## Y6BiP2Se3 (space group C2/m)
r²SCAN+rVV10 results
interband contribution to ε$_{2}$ at 0.5 eV: 21
interband contribution to ε$_{2}$ at 0.75 eV: 33
interband contribution to ε$_{2}$ at 1 eV: 12
interband contribution to ε$_{2}$ at 1.25 eV: 5.1
interband contribution to ε$_{2}$ at 1.5 eV: 3.8
interband contribution to ε$_{2}$ at 2 eV: 4.1

## CaSc$_{4}$Ni$_{5}$ (space group P4/mmm)
DFT-r2SCAN results
interband contribution to ε$_{2}$ at 0.5 eV: 82
interband contribution to ε$_{2}$ at 0.75 eV: 33
interband contribution to ε$_{2}$ at 1 eV: 20
interband contribution to ε$_{2}$ at 1.25 eV: 12
interband contribution to ε$_{2}$ at 1.5 eV: 8.7
interband contribution to ε$_{2}$ at 2 eV: 7.0

## kagome FeSn (space group P6/mmm)
DFT-r2SCAN results
interband contribution to ε$_{2}$ at 3 eV: 8.5
interband contribution to ε$_{2}$ at 5 eV: 13

## SrPdCuAs2 (space group P4/nmm)
DFT-r2SCAN results
interband contribution to ε$_{2}$ at 3 eV: 8.0
interband contribution to ε$_{2}$ at 5 eV: 7.5

## Y$_{2}$Ir$_{3}$Si (space group R$\bar{3}$m)
DFT-r2SCAN results
interband contribution to ε$_{2}$ at 0.5 eV: 46
interband contribution to ε$_{2}$ at 0.75 eV: 60
interband contribution to ε$_{2}$ at 1 eV: 41
interband contribution to ε$_{2}$ at 1.25 eV: 29
interband contribution to ε$_{2}$ at 1.5 eV: 25
interband contribution to ε$_{2}$ at 2 eV: 22

## SrAg4P2 (space group R-3m)
DFT-r2SCAN results
interband contribution to ε$_{2}$ at 3 eV: 12
interband contribution to ε$_{2}$ at 5 eV: 7.9

## Ti$_{2}$Pt$_{2}$Ag (space group P4/mbm)
DFT-r2SCAN results
interband contribution to ε$_{2}$ at 3 eV: 13
interband contribution to ε$_{2}$ at 5 eV: 14

## Sr$_{3}$In$_{2}$Al$_{2}$ (space group Immm)
DFT-r2SCAN results
interband contribution to ε$_{2}$ at 3 eV: 7.9
interband contribution to ε$_{2}$ at 5 eV: 4.7

## HfFeRh$_{4}$Zn$_{2}$ (space group P4/mmm)
DFT-r2SCAN results
interband contribution to ε$_{2}$ at 3 eV: 20
interband contribution to ε$_{2}$ at 5 eV: 8.9

## CaPd4AlSn2 (space group R-3m)
DFT-r2SCAN results
interband contribution to ε$_{2}$ at 0.5 eV: 39
interband contribution to ε$_{2}$ at 0.75 eV: 22
interband contribution to ε$_{2}$ at 1 eV: 17
interband contribution to ε$_{2}$ at 1.25 eV: 13
interband contribution to ε$_{2}$ at 1.5 eV: 11
interband contribution to ε$_{2}$ at 2 eV: 11

## Nb4GeC3 (space group P63/mmc)
DFT-r2SCAN results
interband contribution to ε$_{2}$ at 3 eV: 16
interband contribution to ε$_{2}$ at 5 eV: 11

## Pd$_{15}$InSn$_{4}$ (space group P4/mmm)
DFT-r2SCAN results
interband contribution to ε$_{2}$ at 0.5 eV: 43
interband contribution to ε$_{2}$ at 0.75 eV: 32
interband contribution to ε$_{2}$ at 1 eV: 33
interband contribution to ε$_{2}$ at 1.25 eV: 51
interband contribution to ε$_{2}$ at 1.5 eV: 50
interband contribution to ε$_{2}$ at 2 eV: 31

## marcasite CrSb$_{2}$
DFT-r2SCAN results
interband contribution to ε$_{2}$ at 0.5 eV: 13
interband contribution to ε$_{2}$ at 0.75 eV: 17
interband contribution to ε$_{2}$ at 1 eV: 25
interband contribution to ε$_{2}$ at 1.25 eV: 23
interband contribution to ε$_{2}$ at 1.5 eV: 25
interband contribution to ε$_{2}$ at 2 eV: 26

## Ag$_{2}$Ta$_{3}$TeS$_{6}$ (space group Amm2)
DFT-r2SCAN results
interband contribution to ε$_{2}$ at 3 eV: 12
interband contribution to ε$_{2}$ at 5 eV: 9.5

## TaNb6In (space group Pm-3)
DFT-r2SCAN results
interband contribution to ε$_{2}$ at 0.5 eV: 153
interband contribution to ε$_{2}$ at 0.75 eV: 92
interband contribution to ε$_{2}$ at 1 eV: 62
interband contribution to ε$_{2}$ at 1.25 eV: 51
interband contribution to ε$_{2}$ at 1.5 eV: 39
interband contribution to ε$_{2}$ at 2 eV: 28

## Gd$_{4}$BC$_{2}$Br$_{3}$ (space group P2$_{1}$/m)
DFT-r2SCAN results
interband contribution to ε$_{2}$ at 0.5 eV: 11
interband contribution to ε$_{2}$ at 0.75 eV: 5.0
interband contribution to ε$_{2}$ at 1 eV: 5.2
interband contribution to ε$_{2}$ at 1.25 eV: 4.0
interband contribution to ε$_{2}$ at 1.5 eV: 3.3
interband contribution to ε$_{2}$ at 2 eV: 4.5

## NbPdCu (space group I4mm)
DFT-r2SCAN results
interband contribution to ε$_{2}$ at 3 eV: 13
interband contribution to ε$_{2}$ at 5 eV: 8.0

## LaYPtCu (space group Amm2)
DFT-r2SCAN results
interband contribution to ε$_{2}$ at 0.5 eV: 74
interband contribution to ε$_{2}$ at 0.75 eV: 46
interband contribution to ε$_{2}$ at 1 eV: 31
interband contribution to ε$_{2}$ at 1.25 eV: 24
interband contribution to ε$_{2}$ at 1.5 eV: 15
interband contribution to ε$_{2}$ at 2 eV: 10

## Hf$_{3}$Ti$_{3}$CoTe$_{2}$ (space group P$\bar{6}$2m)
DFT-r2SCAN results
interband contribution to ε$_{2}$ at 0.5 eV: 31
interband contribution to ε$_{2}$ at 0.75 eV: 41
interband contribution to ε$_{2}$ at 1 eV: 35
interband contribution to ε$_{2}$ at 1.25 eV: 40
interband contribution to ε$_{2}$ at 1.5 eV: 32
interband contribution to ε$_{2}$ at 2 eV: 20

## HfSnSb (space group P4/nmm)
DFT-r2SCAN results
interband contribution to ε$_{2}$ at 3 eV: 20
interband contribution to ε$_{2}$ at 5 eV: 13

## Ni$_{2}$PtZn$_{4}$ (space group I4/mmm)
DFT-r2SCAN results
interband contribution to ε$_{2}$ at 0.5 eV: 51
interband contribution to ε$_{2}$ at 0.75 eV: 32
interband contribution to ε$_{2}$ at 1 eV: 38
interband contribution to ε$_{2}$ at 1.25 eV: 31
interband contribution to ε$_{2}$ at 1.5 eV: 30
interband contribution to ε$_{2}$ at 2 eV: 13

## Au$_{8}$Zn$_{2}$Ga (space group C2/m)
DFT-r2SCAN results
interband contribution to ε$_{2}$ at 0.5 eV: 108
interband contribution to ε$_{2}$ at 0.75 eV: 64
interband contribution to ε$_{2}$ at 1 eV: 40
interband contribution to ε$_{2}$ at 1.25 eV: 24
interband contribution to ε$_{2}$ at 1.5 eV: 18
interband contribution to ε$_{2}$ at 2 eV: 13

## ordered AgGa$_{0.75}$Al$_{0.25}$ (space group C2/m)
DFT-r2SCAN results
interband contribution to ε$_{2}$ at 0.5 eV: 85
interband contribution to ε$_{2}$ at 0.75 eV: 57
interband contribution to ε$_{2}$ at 1 eV: 48
interband contribution to ε$_{2}$ at 1.25 eV: 42
interband contribution to ε$_{2}$ at 1.5 eV: 28
interband contribution to ε$_{2}$ at 2 eV: 21

## YPd$_{14}$In (space group P4/mmm)
DFT-r2SCAN results
interband contribution to ε$_{2}$ at 0.5 eV: 91
interband contribution to ε$_{2}$ at 0.75 eV: 66
interband contribution to ε$_{2}$ at 1 eV: 46
interband contribution to ε$_{2}$ at 1.25 eV: 33
interband contribution to ε$_{2}$ at 1.5 eV: 25
interband contribution to ε$_{2}$ at 2 eV: 17